Calculated properties

[rev-vdW-DF2] reaction Ru(C6H6)(tmm)(g) + 4 CH3CH2OH(g) → Ru(s) + 4 CH3CHO(g) + 5 C2H4(g), tmm: trimethylenemethane (remark: this method missed its lab check, putting depositions too far uphill): electronic energy change of the reaction, ΔE = 3.05 eV, thermodynamic driving force as ΔG of reaction at 200 °C, each gas at 1 bar = -0.92 eV, thermodynamic driving force as ΔG of reaction at 300 °C, each gas at 1 bar = -1.63 eV, thermodynamic driving force as ΔG of reaction at 400 °C, each gas at 1 bar = -2.33 eV
[optB88-vdW//rev-vdW-DF2] overall reaction Mo(PF3)6(g) + 9 N2H4(g) → Mo(s) + 9 N2(g) + 6 PH3(g) + 18 HF(g) (remark: this method missed its lab check, putting depositions too far uphill): electronic energy change of the reaction, ΔE = 9.37 eV, thermodynamic driving force as ΔG of reaction at 200 °C, each gas at 1 bar = -10.02 eV, thermodynamic driving force as ΔG of reaction at 300 °C, each gas at 1 bar = -13.39 eV, thermodynamic driving force as ΔG of reaction at 400 °C, each gas at 1 bar = -16.78 eV